the aqueous cleavage of the Hf-O bond of Hf(OH)3-OHf(OH)3 (a cluster model of HfO2) by NH2OH (by its O), 3 further explicit waters, etchant at 1 mol/L, a path on which the metal first binds the new group by ωB97M-V/SMD//B3LYP-D4 (remark: this method missed its lab check; the metal has fewer neighbors than in many solids, so may react far more easily than its film; the metal may hold too few waters; ωB97M-V's barriers on metals are below measured ones; forms with a further bridge, which can be much lower, were left out) => Gibbs free energy of activation ΔG‡ at 25 °C for the greatest climb from the reactants or any previously reached minimum 56.6 kJ mol⁻¹, log10 of the Eyring rate constant per bond (s⁻¹) at 25 °C and 1 M etchant 2.9